hexagonal Hf₃Ti₂Ga₃ (No. 193), -1.6% (0001) biaxial strain
functional: PBEsol
net moment: 0.1 μB/atom

hexagonal CeH₃O₃ (No. 176)
functional: PBE
net moment: 0.1 μB/atom

rhombohedral Pt₃Pd₂Ni₂ (No. 160)
functional: PBEsol
net moment: 0.4 μB/atom

hexagonal Co₆TiSiGe₅ (No. 183), ε = +1.5% along [0001], all other strain components zero
functional: PBE
net moment: 0.0 μB/atom

tetragonal Fe₂Co₃Cu₃ (No. 99)
functional: LDA
net moment: 1.2 μB/atom

Lu2FeAl3 (R-3m)
functional: LDA (VWN)
net moment: 0.3 μB/atom

tetragonal La₂CoTiO₆ (No. 123)
functional: PBEsol
net moment: 0.0 μB/atom

rhombohedral PtFe₃SiS₂ (No. 166)
functional: PBE
net moment: 0.8 μB/atom

rhombohedral Ba₂LaRuO₆ (No. 148), external pressure of 2.5 GPa
functional: PBE
net moment: 0.3 μB/atom

rhombohedral Bi₂FeAlO₆ (No. 146), +0.8% (112̄0) biaxial strain
functional: PBE
net moment: 0.5 μB/atom

L12 Ni₃Pt, +2.25% (001) biaxial strain
functional: r2SCAN
net moment: 0.7 μB/atom
experiment: unstrained Ni3Pt (Cu3Au type (L1_2), ordered, Pm-3m): saturation moment per atom 0.38 μB (annealed, ordered; extrapolated to 0 K)

NiBr2, sheet
functional: PBE
net moment: 0.7 μB/atom

tetragonal K₄Na₂Co₂O₅ (No. 136)
functional: r2SCAN
net moment: 0.0 μB/atom

rutile MnO₂, +1% strain applied along the [001] axis
functional: PBEsol
net moment: 0.0 μB/atom

orthorhombic Ta₂VRu₃Si₃ (No. 38), same cell size and shape as Zr₂VRu₃Si₃
functional: PBEsol
net moment: 0.1 μB/atom

Mn4CoC2P (I4/mcm)
functional: PBE
net moment: 0.0 μB/atom